rhombohedral InZnPS (R3m, rhombohedral) by DFT (r2SCAN) -> refractive index for light polarized perpendicular to the c axis 2.721, index of refraction for c-polarized light 2.665
ZnGa2Te3S (P1) by r2SCAN+rVV10 and r2SCAN -> largest longitudinal component of the piezoelectric stress tensor in any direction 0.12 C/m2, effective d_33 along the optimum direction 2.3 pC/N, largest shear component of the piezoelectric strain tensor 4.8 pC/N, magnitude of the hydrostatic piezoelectric coefficient d_h 0.5 pC/N, largest longitudinal piezoelectric voltage constant 23.0 mV m/N, maximum piezoelectric coupling k² for the thickness mode 0.2 %
ZnNiF6 (R-3), at 300 K by r2SCAN+U -> median mean free path of heat carriers 24 nm, median group velocity of heat-carrying phonons 3.2 km s⁻¹, median τ_ph (heat carriers) 7.8 ps
rhombohedral YBiMg2O6 (yttrium bismuth magnesium oxide) (R3, rhombohedral) by DFT (r2SCAN) -> largest component of the Pockels tensor 5.44 pm/V, maximum electro-optic figure of merit n³r 47.9 pm/V, maximum electro-optic figure of merit n³r/ε (ε along the field) 3.64 pm/V